Computed values

| Compound | Space group | Theory | Result | measured |
|---|---|---|---|---|
| SrAuAl$_3$ | I4mm | r2SCAN | density 5.67 g cm⁻³; energy above the convex hull of competing phases -28 meV per atom; energy of cohesion 3.74 eV atom⁻¹; N(E$_F$) 0.35 per eV per atom | - |
| La$_3$Mg$_2$N$_4$ | R$\bar{3}$m | PBEsol | density 6.05 g cm⁻³; energy above the convex hull of competing phases 9 meV per atom; N(E$_F$) 0.12 per eV per atom | - |
| Hg$_2$AuPO$_4$ | Pbam | r2SCAN | density 9.14 g cm⁻³; energy above the convex hull of competing phases 61 meV per atom; energy of cohesion 3.59 eV atom⁻¹ | - |
| K$_2$Cu$_3$S$_2$I | R$\bar{3}$m | r²SCAN+rVV10 | density 3.45 g cm⁻³; energy of cohesion 3.57 eV atom⁻¹ | - |
| Li$_2$CN$_2$ | R$\bar{3}$ | r2SCAN | density 1.30 g cm⁻³; energy above the convex hull of competing phases 101 meV per atom; energy of cohesion 4.73 eV atom⁻¹ | Li2CN2 (tetragonal, I4/mmm): density 1.51 g/cm³ |
| CuBe4O4F | P-3m1 | r²SCAN+U | density 3.90 g cm⁻³; energy above the convex hull of competing phases 8 meV per atom | - |
| YCBr | C2/m | r²SCAN+D4 | density 4.44 g cm⁻³; energy above the convex hull of competing phases 64 meV per atom; N(E$_F$) 0.21 per eV per atom | - |
| XeCl$_2$ | I4/mmm | r2SCAN | density 2.35 g cm⁻³; energy above the convex hull of competing phases 31 meV per atom; energy of cohesion 0.93 eV atom⁻¹ | - |
| Na$_4$Ca(CN$_2$)$_3$ | Im$\bar{3}$m | r2SCAN | density 2.25 g cm⁻³; energy above the convex hull of competing phases -22 meV per atom; energy of cohesion 4.87 eV atom⁻¹ | - |
| Be6Al4Si8C11N4 | P3m1 | r²SCAN+rVV10 | density 3.09 g cm⁻³; energy of cohesion 6.08 eV atom⁻¹ | - |
| Ca2LaInTe4 | I4/mmm | r2SCAN | density 5.08 g cm⁻³; energy above the convex hull of competing phases 75 meV per atom; energy of cohesion 4.00 eV atom⁻¹ | - |
| Cs$_2$CaSnCl$_6$ | P4 | r²SCAN+rVV10 | density 3.28 g cm⁻³; energy above the convex hull of competing phases 23 meV per atom; energy of cohesion 3.70 eV atom⁻¹ | - |
| Na$_4$NbO$_4$ | P2/c | r2SCAN | density 3.27 g cm⁻³; energy above the convex hull of competing phases 42 meV per atom; energy of cohesion 4.58 eV atom⁻¹; N(E$_F$) 0.05 per eV per atom | - |
| Ga$_3$Al | P4$_2$/mnm | r2SCAN | density 4.79 g cm⁻³; energy above the convex hull of competing phases 218 meV per atom; energy of cohesion 2.81 eV atom⁻¹; N(E$_F$) 0.37 per eV per atom | - |
| Re$_3$Cu$_3$As$_4$ | R$\bar{3}$ | r2SCAN | density 10.96 g cm⁻³; energy above the convex hull of competing phases 98 meV per atom; energy of cohesion 4.55 eV atom⁻¹ | - |
| RbErO$_2$ | R$\bar{3}$m | r²SCAN0 | density 7.21 g cm⁻³ | - |
| Hf6NbN7 | R-3 | r2SCAN | density 13.02 g cm⁻³; energy above the convex hull of competing phases 42 meV per atom; energy of cohesion 7.37 eV atom⁻¹; N(E$_F$) 0.31 per eV per atom | - |
| Ti$_2$Pt$_9$Sn | P4/mmm | PBEsol | density 17.88 g cm⁻³; energy above the convex hull of competing phases -1 meV per atom; N(E$_F$) 0.30 per eV per atom | - |
| NaCa$_2$Y$_2$AsS$_4$ | C2/m | r²SCAN+rVV10 | density 3.50 g cm⁻³; energy above the convex hull of competing phases 36 meV per atom; energy of cohesion 5.15 eV atom⁻¹ | - |
| Al2 As1 Bi3 Ga1 In1 | Pmm2 | r2SCAN | density 6.29 g cm⁻³; energy above the convex hull of competing phases 69 meV per atom; energy of cohesion 2.88 eV atom⁻¹; N(E$_F$) 0.01 per eV per atom | - |
| NaPd3B2 | P6/mmm | r2SCAN | density 7.51 g cm⁻³; energy above the convex hull of competing phases 106 meV per atom; energy of cohesion 4.48 eV atom⁻¹; N(E$_F$) 0.31 per eV per atom | - |
| VTeOF$_7$ | Cm | r²SCAN+rVV10 | density 3.68 g cm⁻³; energy above the convex hull of competing phases 5 meV per atom; energy of cohesion 4.23 eV atom⁻¹ | - |
| Cu$_3$SiS$_4$ | I$\bar{4}$2m | r2SCAN | density 4.14 g cm⁻³; energy above the convex hull of competing phases -18 meV per atom; energy of cohesion 4.05 eV atom⁻¹; N(E$_F$) 0.83 per eV per atom | - |
| Rb$_3$As$_9$P$_2$ | Pbcn | r²SCAN+rVV10 | density 3.74 g cm⁻³; energy above the convex hull of competing phases 24 meV per atom; energy of cohesion 2.97 eV atom⁻¹ | - |
| MgHfTaN$_3$ | P$\bar{6}$m2 | r2SCAN | density 10.85 g cm⁻³; energy above the convex hull of competing phases 95 meV per atom; energy of cohesion 6.56 eV atom⁻¹; N(E$_F$) 0.17 per eV per atom | - |
| La2Sn2O5S2 | I4/mmm | r2SCAN | density 5.64 g cm⁻³; energy above the convex hull of competing phases 101 meV per atom; energy of cohesion 5.47 eV atom⁻¹ | - |
| HfZrCN | R3m | r2SCAN | density 9.97 g cm⁻³; energy above the convex hull of competing phases 8 meV per atom; energy of cohesion 7.68 eV atom⁻¹; N(E$_F$) 0.23 per eV per atom | - |
| CsLiBe$_2$I$_3$Br$_3$ | P1 | r²SCAN+rVV10 | density 4.07 g cm⁻³; energy of cohesion 3.15 eV atom⁻¹ | - |
| (HXe)(BO) | R3m | r²SCAN+rVV10 | density 2.74 g cm⁻³; energy above the convex hull of competing phases 1498 meV per atom; energy of cohesion 2.49 eV atom⁻¹ | - |
| Na$_3$Se$_4$ | C2 | vdW-DF-cx | density 3.38 g cm⁻³; energy above the convex hull of competing phases 85 meV per atom | - |
| Ca$_8$MnGe | P4/nmm | r2SCAN | density 2.02 g cm⁻³; energy above the convex hull of competing phases 38 meV per atom; energy of cohesion 2.56 eV atom⁻¹; N(E$_F$) 0.49 per eV per atom | - |
| Y$_2$Hf$_3$N$_6$ | C2/m | r2SCAN | density 8.73 g cm⁻³; energy above the convex hull of competing phases 32 meV per atom; energy of cohesion 7.02 eV atom⁻¹ | - |